{"compound": "orthorhombic TiGeSe₃", "space_group": "Pnma, #62", "method": "r²SCAN+rVV10", "mean Bader charge (Ti) [e]": 1.72, "mean Bader charge (Ge) [e]": 0.72, "mean Bader charge (Se) [e]": -0.82}
{"compound": "orthorhombic KBiHg₂F₈", "space_group": "Pmmm, #47", "method": "DFT-r2SCAN", "formation energy [eV per atom]": -2.17}
{"compound": "monoclinic Zr₂GaSb", "space_group": "P2₁/m, #11", "method": "DFT-r2SCAN", "resistivity times mean free path along worst axis [×10⁻¹⁶ Ω m²]": 31.5}
{"compound": "double perovskite Cs₂AgCrBr₆", "method": "r²SCAN+U+rVV10", "mean field temperature [K]": 23, "Curie Weiss temperature [K]": -68, "magnon bandwidth [meV]": 7.8, "fastest magnon speed [km/s]": 6.3}